Computed values

## binding of Br⁻ to [Co(H2O)6]²⁺ in aqueous solution to form [CoBr(H2O)5]⁺ and H2O
r²SCAN-D4/SMD//B3LYP-D4 with no outer waters results
remark: the same calculation in ωB97M-V/SMD missed its lab check; the method's mean absolute error on like measurements is 8.8 log units
log K for binding at 25 °C: 5.9

## 6-cation-layer unsupported (112) slab of anatase TiO2 (space group I41/amd), each surface carrying 3 added HF per 29 Å²
HSE06 on r²SCAN+rVV10 geometries results
remark: this method missed its lab check; some molecules are loosely bound and turn easily; sensitive to the arrangement of H; the k-mesh can miss a band edge
bulk-referenced ionization potential (average of the two surfaces): 8.97 eV

## O vacancy in the vicinity of the a-InGaZnO4/a-SiO2 interface, 6.4 Å into the amorphous InGaZnO4 from interface 1, total charge +2, reaction: H in the O vacancy + H on a nearby anion → the vacancy + H2
r2SCAN meta-GGA results
remark: one path at one site in one model; not checked against measurements
reverse energy barrier: 0.39 eV

## Si-I, Pd_Si center, total magnetic moment 1 μB for q = +1 and 0 μB for q = 0
HSE06 hybrid DFT results
remark: the spin is unsure; such values missed their lab check
Franck–Condon energy E_FC in final charge state +1, from the ground-state geometry of initial charge state 0: 0.16 eV
HR factor, q = +1, starting at the q = 0 geometry: 13
ħω_eff, charge state q = +1, along the +1/0 configuration coordinate: 13 meV
Franck–Condon energy E_FC in final charge state 0, from the ground-state geometry of initial charge state +1: 0.20 eV
HR factor, q = 0, starting at the q = +1 geometry: 11
ħω_eff, charge state q = 0, along the +1/0 configuration coordinate: 18 meV

## overlayer of CH3 species on the ZrSi2(021) slab terminated by Si atoms (bulk axes c < a < b), 0.92 nm² of surface per periodic cell
r²SCAN+rVV10//rev-vdW-DF2 results
remark: not checked against measurements
average binding energy per adsorbate at 1.1 per nm², with negative meaning bound: -2.79 eV
average binding energy per adsorbate at 2.2 per nm², with negative meaning bound: -2.74 eV
average binding energy per adsorbate at 3.3 per nm², with negative meaning bound: -2.64 eV
average binding energy per adsorbate at 5.5 per nm², with negative meaning bound: -2.41 eV
average binding energy per adsorbate at 6.6 per nm², with negative meaning bound: -2.31 eV
average binding energy per adsorbate at 7.6 per nm², with negative meaning bound: -2.16 eV

## TaF5/m-HfO2(-111) adsorption system, fluorinated surface with 18.3 fluorine atoms/nm², molecular adsorbate, areal density 0.76 nm⁻²
r²SCAN+rVV10 results
remark: the surface is metastable, as it has a lower form; a bond of the surface opens
Q_Bader(adsorbate), net: -0.01 e
adsorption-induced vacuum level shift: -0.62 eV

## gaseous RuOCl⁺, cation of: chlorooxoruthenium
ωB97M-V//ωB97X-D3(BJ) results
multiplicity of the most stable spin state: 1

## CH2CH2OH* + O* → CHCH2OH* + OH* step on the (0001) surface of Ru
RPBE//rev-vdW-DF2 results
activation barrier from reactants adsorbed at infinite separation: 1.42 eV

## single Zn-for-W substitution in the uppermost atomic plane of W(100)
rev-vdW-DF2 results
remark: this method missed its lab check on pure metals; a whole plane shifted sideways, so it may depend on the slab's size
E_sub (Zn replacing W, solid Zn and W as references): -1.01 eV
energy of segregation from the corresponding site 4.6 Å deep to this site (negative if favorable): -2.44 eV

## ZrB2 [P6/mmm], W migration by the interstitial mechanism
r2SCAN meta-GGA results
remark: not checked against measurements
E_int − E_min, with E_int for the true interstitial and E_min for the lowest-energy form, on a host site: 0.25 eV

## organosilicate glass (SiCOH) with CH2 as a quarter of its bridges (modelled as Si32C16O48H32), one Ne atom, at one cell's lowest site, centred 2.53 Å from the nearest atom of the undisturbed glass, closest contact Ne to H 2.58 Å
rev-vdW-DF2 on r²SCAN+rVV10 geometries results
remark: not checked against measurements; the glass is a bond-switching model
incorporation energy relative to the isolated gas species (negative if bound): -0.08 eV

## HfZrO4 [P-1], Ga on Hf's site, an ordered alloy
HSE06 hybrid DFT results
remark: this charge state isn't settled
nearest-neighbor Ga-O distance (charge state +1): 1.90 Å
Δr(Ga) from the lattice site, q = +1: 0.17 Å
nearest-neighbor Ga-O distance (charge state -1): 1.93 Å
Δr(Ga) from the lattice site, q = -1: 0.17 Å
nearest-neighbor Ga-O distance (charge state -3): 2.08 Å
Δr(Ga) from the lattice site, q = -3: 0.17 Å

## bare Mo(110) versus amorphous Si3N4 with 4.3 NH2 and 4.3 NH per nm², initial uptake of tetrakis(dimethylamido)molybdenum after the inhibitor (dimethylamino)trimethylsilane (100 Pa; a full layer wherever it stays), precursor at 10 Pa
transition-state theory on r²SCAN+rVV10 (no better than guessing on published processes) results
remark: this method missed its lab check on sticking probabilities; first steps on ideal surfaces, not a film's selectivity; one patch of a glass that a learned potential made; the reference surface relaxed to a lower form; the slab has a lower form; this approach missed its lab check on selectivity; uptake on Mo(110) may be too high
log10 uptake rate on Mo(110) minus log10 uptake rate on Si3N4 at 150 °C: -11.2
log10 uptake rate on Mo(110) minus log10 uptake rate on Si3N4 at 250 °C: -9.6
log10 uptake rate on Mo(110) minus log10 uptake rate on Si3N4 at 350 °C: -8.4

## the gas-phase dissociative electron attachment e⁻ + TeF3 → TeF2⁻ + F
B2GP-PLYP-D3(BJ)//ωB97X-D3(BJ) results
remark: not checked against measurements
minimum energy thermochemically required for the reaction at 0 K: 0.95 eV

## t-phase ZrO2 (P42/nmc) with 6.25% Sr (cation-site basis) and 3.12% compensating O vacancies (O-site basis), coherent with the (001) plane of the polar phase at -2% biaxial strain, in its own most stable orientation, one SQS supercell (Zr30Sr2O62)
r²SCAN+rVV10 results
crystallographic density: 6.087 g/cm3
effective polar phonon frequency: 233 cm^-1

## GaAs (F-43m) with Te on 1.56% of the As sites (3.4×10²⁰ cm⁻³), periodic array of neutral dopants, at the undoped r2SCAN lattice, no spin-orbit coupling
LAK on r²SCAN geometries results
remark: the same calculation in HSE06 missed its lab check
calculated Δ(E_C − E_V) on doping for the host-like band edges: 0.007 eV